Crystal  Case  Method  Remark  Reaction enthalpy at 298 K [eV]
the reaction Ir(C2H4)2Cp(g) + 23/2 H2(g) → Ir(s) + 9 CH4(g)  -  ωB97M-V with measured sublimation enthalpies  this method missed its lab check  -9.79
the reaction Mo((CH3)3CN)2(N(CH3)2)2(g) + 6 AlH3(N(CH3)3)(g) → Mo(s) + 6 AlH2(N(CH3)2)(g) + 4 N(CH3)3(g) + 3 C2H6(g)  -  ωB97M(2) with measured sublimation enthalpies  the same calculation in ωB97M-V missed its lab check  0.76
reaction Rh(EtCp)(chd)(g) + 26 HCOOH(g) → Rh(s) + 39 CO(g) + 43/2 H2(g) + 13 H2O(g)  chd: 1,3-cyclohexadiene  ωB97M-V with measured sublimation enthalpies  this method missed its lab check  24.56
reaction RuCl2(CO)3(g) + H2O(g) → Ru(s) + 3 CO(g) + 1/2 O2(g) + 2 HCl(g)  -  ωB97M-V with measured sublimation enthalpies  this method missed its lab check  3.06